First-principles data

MgS0.1875Se0.8125/ZnSe0.4375Te0.5625 on ZnSe0.4375Te0.5625(001) was studied in HSE06 + spin-orbit coupling, where its CBO (ZnSe0.4375Te0.5625 relative to MgS0.1875Se0.8125) equals -0.119 eV, its VBO (MgS0.1875Se0.8125 relative to ZnSe0.4375Te0.5625) equals -1.59 eV, its calculated bandgap of MgS0.1875Se0.8125 equals 3.60 eV and its calculated bandgap of ZnSe0.4375Te0.5625 equals 1.89 eV.
Mg0.25Zn0.75O/ZnO on ZnO(10−10) was studied in HSE06 + spin-orbit coupling, where its CBO (ZnO relative to Mg0.25Zn0.75O) equals -0.316 eV, its calculated bandgap of Mg0.25Zn0.75O equals 3.02 eV and its calculated bandgap of ZnO equals 2.47 eV.
the GaAs/In0.3125Al0.125Ga0.5625As heterojunction on a (001) GaAs substrate was studied in HSE06 + spin-orbit coupling, where its CBO (In0.3125Al0.125Ga0.5625As relative to GaAs) equals -0.144 eV, its VBO (GaAs relative to In0.3125Al0.125Ga0.5625As) equals -0.0694 eV, its calculated bandgap of GaAs equals 1.30 eV and its calculated bandgap of In0.3125Al0.125Ga0.5625As equals 1.09 eV.
Within HSE06 + spin-orbit coupling, the AlP/Ga0.5Al0.5P heterojunction on a (001) GaP substrate is found to have a CBO (Ga0.5Al0.5P relative to AlP) of 0.312 eV, a VBO (AlP relative to Ga0.5Al0.5P) of -0.304 eV, a calculated bandgap of AlP of 2.20 eV and a calculated bandgap of Ga0.5Al0.5P of 2.21 eV.
Within HSE06 + spin-orbit coupling, the AlAs/GaP0.0625As0.9375 heterojunction on a (001) GaAs substrate is found to have a CBO (GaP0.0625As0.9375 relative to AlAs) of -0.0483 eV, a VBO (AlAs relative to GaP0.0625As0.9375) of -0.569 eV, a calculated bandgap of AlAs of 1.97 eV and a calculated bandgap of GaP0.0625As0.9375 of 1.35 eV.
the Ga0.0625In0.9375As/InSb0.1875P0.8125 heterojunction on a (001) InAs substrate was studied in HSE06 + spin-orbit coupling, where its CBO (InSb0.1875P0.8125 relative to Ga0.0625In0.9375As) equals 0.399 eV, its VBO (Ga0.0625In0.9375As relative to InSb0.1875P0.8125) equals 0.0200 eV, its calculated bandgap of Ga0.0625In0.9375As equals 0.277 eV and its calculated bandgap of InSb0.1875P0.8125 equals 0.696 eV.
the Ga0.6875In0.3125As/Al0.125Ga0.875As0.8125Sb0.1875 heterojunction on a (001) GaAs substrate was studied in HSE06 + spin-orbit coupling, where its CBO (Al0.125Ga0.875As0.8125Sb0.1875 relative to Ga0.6875In0.3125As) equals 0.420 eV, its VBO (Ga0.6875In0.3125As relative to Al0.125Ga0.875As0.8125Sb0.1875) equals -0.0972 eV, its calculated bandgap of Ga0.6875In0.3125As equals 0.878 eV and its calculated bandgap of Al0.125Ga0.875As0.8125Sb0.1875 equals 1.20 eV.
GaSb/In0.875Ga0.125As0.4375Sb0.5625 on GaSb(001) was studied in HSE06 + spin-orbit coupling, where its CBO (In0.875Ga0.125As0.4375Sb0.5625 relative to GaSb) equals -0.562 eV, its VBO (GaSb relative to In0.875Ga0.125As0.4375Sb0.5625) equals 0.0553 eV, its calculated bandgap of GaSb equals 0.589 eV and its calculated bandgap of In0.875Ga0.125As0.4375Sb0.5625 equals 0.0821 eV.
Hg0.4375Mg0.5625Se/Cd0.8125Mg0.1875S0.1875Se0.8125 on GaSb(001) was studied in HSE06 + spin-orbit coupling, where its CBO (Cd0.8125Mg0.1875S0.1875Se0.8125 relative to Hg0.4375Mg0.5625Se) equals 0.174 eV, its VBO (Hg0.4375Mg0.5625Se relative to Cd0.8125Mg0.1875S0.1875Se0.8125) equals 0.101 eV, its calculated bandgap of Hg0.4375Mg0.5625Se equals 1.52 eV and its calculated bandgap of Cd0.8125Mg0.1875S0.1875Se0.8125 equals 1.80 eV.
Within HSE06 + spin-orbit coupling, the CdSe/Mg0.75Cd0.25Se heterojunction on a (001) Cd0.6875Mg0.3125Se substrate is found to have a CBO (Mg0.75Cd0.25Se relative to CdSe) of 0.907 eV, a VBO (CdSe relative to Mg0.75Cd0.25Se) of 0.514 eV, a calculated bandgap of CdSe of 1.38 eV and a calculated bandgap of Mg0.75Cd0.25Se of 2.80 eV.
the Ge/Si0.5Ge0.375Sn0.125 heterojunction on a (001) Ge substrate was studied in HSE06 + spin-orbit coupling, where its CBO (Si0.5Ge0.375Sn0.125 relative to Ge) equals -0.156 eV, its VBO (Ge relative to Si0.5Ge0.375Sn0.125) equals 0.253 eV, its calculated bandgap of Ge equals 0.716 eV and its calculated bandgap of Si0.5Ge0.375Sn0.125 equals 0.813 eV.
Within HSE06 + spin-orbit coupling, the Ga0.8125Al0.1875N/In0.25Al0.125Ga0.625N heterojunction on a (10−10) Ga0.8125Al0.1875N substrate is found to have a CBO (In0.25Al0.125Ga0.625N relative to Ga0.8125Al0.1875N) of -0.702 eV, a calculated bandgap of Ga0.8125Al0.1875N of 3.62 eV and a calculated bandgap of In0.25Al0.125Ga0.625N of 2.57 eV.
the Cd0.5625Zn0.4375Se/MgSe heterojunction on a (001) InP substrate was studied in HSE06 + spin-orbit coupling, where its CBO (MgSe relative to Cd0.5625Zn0.4375Se) equals 1.00 eV, its VBO (Cd0.5625Zn0.4375Se relative to MgSe) equals 0.837 eV, its calculated bandgap of Cd0.5625Zn0.4375Se equals 1.68 eV and its calculated bandgap of MgSe equals 3.52 eV.
Al0.9375Ga0.0625N/Al0.625Ga0.375N on GaN(0001) was studied in HSE06 + spin-orbit coupling, where its CBO (Al0.625Ga0.375N relative to Al0.9375Ga0.0625N) equals -0.479 eV, its calculated bandgap of Al0.9375Ga0.0625N equals 4.93 eV and its calculated bandgap of Al0.625Ga0.375N equals 4.31 eV.
the Ga0.875In0.125As/Al0.0625Ga0.9375As0.5P0.5 heterojunction on a (001) GaAs substrate was studied in HSE06 + spin-orbit coupling, where its CBO (Al0.0625Ga0.9375As0.5P0.5 relative to Ga0.875In0.125As) equals 0.412 eV, its VBO (Ga0.875In0.125As relative to Al0.0625Ga0.9375As0.5P0.5) equals 0.249 eV, its calculated bandgap of Ga0.875In0.125As equals 1.09 eV and its calculated bandgap of Al0.0625Ga0.9375As0.5P0.5 equals 1.75 eV.
Within HSE06 + spin-orbit coupling, In0.875Al0.125As0.625P0.375/InP on InP(001) is found to have a CBO (InP relative to In0.875Al0.125As0.625P0.375) of 0.125 eV, a VBO (In0.875Al0.125As0.625P0.375 relative to InP) of 0.297 eV, a calculated bandgap of In0.875Al0.125As0.625P0.375 of 0.963 eV and a calculated bandgap of InP of 1.38 eV.